Compound & Case & Method & Remark & Ga 2p chemical shift in binding energy, referenced to the average of all Ga sites in the defect-free film [eV] \\
\hline
amorphous InGaZnO4 & Ga atom (neighbours O at 1.84, 1.84, 1.86 and 1.87 Å; nearest metal Zn at 3.09 Å), defect-free, quenched sample 1 & LAK ΔSCF on r2SCAN geometries & not checked against measurements; a learned potential made the glass & -0.05 \\